Calculations on the copper scandium oxide CuScO₂ in Fdd2 with r2SCAN (remark: doubtful: it includes the strain energy of another functional's geometry) yield a formation enthalpy of -2.3 eV/atom.
Calculations on the Zr-Ni-Pt-Sn compound Zr₄Ni₅Pt₃Sn₄ in P4̄3m with r2SCAN+rVV10 yield a formation enthalpy of -0.6 eV/atom.
With PBEsol, we obtain for Al5N4As in R-3m a formation enthalpy of -0.9 eV/atom.
Calculations on the silver zinc silicide Ag₂ZnSi₂ in C2/m with RPA@r2SCAN yield a formation enthalpy of 0.3 eV/atom.
Calculations on the scandium copper hafnium nitride ScCuHf₂N₄ in Cmcm with r2SCAN (remark: doubtful: it includes the strain energy of another functional's geometry) yield a formation enthalpy of -1.5 eV/atom.
With SG4, we obtain for the silver gold gallium selenide AgAuGa₂Se₄ in I4̄ a formation enthalpy of -0.3 eV/atom.
With GAM, we obtain for ordered LuAs₀.₅Sb₀.₅ in R3̄m a formation enthalpy of -0.6 eV/atom.
Calculations on the tin sulfide Sn₂S₃ in R3̄m with MS-B86bl (remark: doubtful: it includes the strain energy of another functional's geometry) yield a formation enthalpy of -0.3 eV/atom. In the lab, Sn2S3 (Pnma) shows a formation enthalpy of -263.59 kJ/mol (298 K).
Calculations on the Mn-Pd-Pt compound Mn₄Pd₄Pt₅ in I4/m with SCAN+rVV10 (remark: doubtful: it includes the strain energy of another functional's geometry) yield a formation enthalpy of -0.5 eV/atom.
Calculations on B2 NiTi in Pm-3m with LDA yield a formation enthalpy of -0.4 eV/atom. Measurements on NiTi (Pm-3m) find a formation enthalpy of -15.9 kcal/mol, or -0.345 eV/atom (CsCl type, 298 K).
With r2SCAN+rVV10, we obtain for the Mn-Fe-Pt-Ni compound Mn₄FePtNi₄ in P4/m a formation enthalpy of -0.3 eV/atom.
Calculations on the Sc-Ir compound Sc₄Ir₃ in R3̄m with AM05 (remark: doubtful: it includes the strain energy of another functional's geometry) yield a formation enthalpy of -0.8 eV/atom.
With PBEsol, we obtain for ordered Hg₀.₈Zn₀.₂Se₀.₄Te₀.₆ in R3m a formation enthalpy of -0.2 eV/atom.
With r2SCAN+D3(BJ), we obtain for ordered GaTe₀.₆₂₅Se₀.₃₇₅ in Pm (Pm order with 53% unlike pairs) a formation enthalpy of -0.5 eV/atom.
Calculations on Mg3Zn3S4Te2 in P3m1 with BEEF-vdW yield a formation enthalpy of -0.9 eV/atom.
Calculations on Mo₂HfSi₂C₅ in P3m1 with r2SCAN yield a formation enthalpy of 0.0 eV/atom.
With r2SCAN, we obtain for the Nb-Mn-Cu compound Nb₂MnCu₉ in P4/mmm (remark: not the ground state; doubtful: it includes the strain energy of another functional's geometry) a formation enthalpy of 0.2 eV/atom.
Calculations on Pt₄VS₆Se₄ in P3m1 with rev-vdW-DF2 yield a formation enthalpy of -0.5 eV/atom.
Calculations on the Tl-Cd-Bi compound Tl₃CdBi in P2₁/m with SevenNet-l3i5 (machine-learned potential) yield a formation enthalpy of 0.0 eV/atom.
With r2SCAN+D3(BJ), we obtain for Bi₃Ca₃As₂PS₃ in Cm a formation enthalpy of -1.1 eV/atom.
With vdW-DF-cx, we obtain for the lutetium gold oxide LuAu₂O₄ in I4₁/a (remark: doubtful: it includes the strain energy of another functional's geometry) a formation enthalpy of -1.4 eV/atom.
With PET-OMat-S (machine-learned potential), we obtain for Sn₂WS₄Se₂ in P1̄ (P-1 order) (remark: doubtful: it includes the strain energy of another functional's geometry) a formation enthalpy of -0.4 eV/atom.
With PBEsol, we obtain for the Zr-Mn-Rh compound Zr₂MnRh in Cmmm a formation enthalpy of -0.5 eV/atom.
With vdW-DF2, we obtain for As₂Te₃ in C2/m (remark: doubtful: a label or description may not fit the structure that was computed) a formation enthalpy of 0.0 eV/atom. In the lab, As2Te3 (monoclinic, C2/m) shows a formation enthalpy of -37.7 kJ/mol (298.15 K).